{"formula": "TaNb5As2P4", "sg": "P1", "case": "neutral P-on-Ta antisite, 48-atom cell, from the pure elements", "xc": "BLYP", "remark": "doubtful: it includes the strain energy of another functional's geometry", "formation energy [eV]": 4.15}
{"formula": "monoclinic Pd₆LaTe₂", "sg": "Cm", "case": "neutral Pd-on-Te antisite (5-fold site), 36-atom cell, from the pure elements", "xc": "DFT-HSE06", "remark": "doubtful: it includes the strain energy of another functional's geometry", "formation energy [eV]": 2.48}
{"formula": "tetragonal SnAgMg", "sg": "I4/mmm", "case": "neutral Mg vacancy, 30-atom cell, from the pure elements", "xc": "SevenNet-0 (machine-learned potential)", "formation energy [eV]": 0.74}
{"formula": "Li2AgInCl6", "sg": "R3", "case": "neutral Li vacancy (site 1 of 2), 30-atom cell, from the pure elements", "xc": "r2SCAN+rVV10", "formation energy [eV]": 4.34}